Computed values

Compound; Case; Functional; Remark; Areal density of O(film)–Ti(electrode) contacts [per nm²]; Minimum O(film)–Ti(electrode) interatomic distance d_min [Å]; Average O–Ti contact length (O in the film, Ti in the electrode) [Å]; Areal density of Hf(film)–Ti(electrode) contacts [per nm²]; Minimum Hf(film)–Ti(electrode) interatomic distance d_min [Å]; Average Hf–Ti contact length (Hf in the film, Ti in the electrode) [Å]
polar Pca2_1 Hf₀.₅Zr₀.₅O₂(001) slab between the Ti faces of two TiN(111) electrodes shorted together; 8 cation planes thick, ordered alloy, rock-salt TiN strained to fit the film, abrupt single-domain model, polarization counted from cubic fluorite, with Nb in place of the metal of the electrode's first plane at its top interface, polarized away from the top interface, at the interface that the polarization points toward; r2SCAN+rVV10; "not checked against measurements; the film became distorted at an interface; the film reconstructed here"; 22.7; 2.08; 2.18; 11.4; 2.87; 3.19
a shorted capacitor of polar (Pca21) HfO2 (001) between Ti-ended TiN(111) electrodes; 8 cation planes thick, rock-salt TiN strained to fit the film, abrupt single-domain model, polarization counted from cubic fluorite, with 1/2 O added for each outermost cation at its top interface, polarized toward the top interface, at the interface that the polarization points away from; r2SCAN+rVV10; not checked against measurements; 22.9; 2.07; 2.16; 28.0; 2.91; 3.45